Simulation summary

Ca<sub>3</sub>MgS<sub>2</sub>O<sub>2</sub> (space group Cmmm) by r2SCAN (remark: doubtful: the cell and its end members may not have kept one structure) -> energy of mixing from Ca3MgO4 and Ca3MgS4 in the Cmmm structure 315.3 meV/atom